Task: estimate the optB88-vdW//rev-vdW-DF2 result for breakdown of MoO(OH)Cl2 already adsorbed on molybdenum (110) into MoOCl2* and OH* (remark: this method puts whole depositions too far uphill).
Answer: reaction energy (each species adsorbed separately) -0.29 eV